First-principles data

Formula & Symmetry & Functional & Theoretical band gap [eV] \\
\hline
ordered In$_{0.125}$Al$_{0.875}$Sb & F$\bar{4}$3m & HSE06 hybrid DFT & 1.6 \\
ZrAsS & Immm & TASK & 0.0 \\
CdGaAsS & Pmn21 & HSE06 hybrid DFT & 1.5 \\
KBi$_{5}$S$_{8}$ & Cm & an optimally tuned hybrid with spin-orbit coupling & 1.1 \\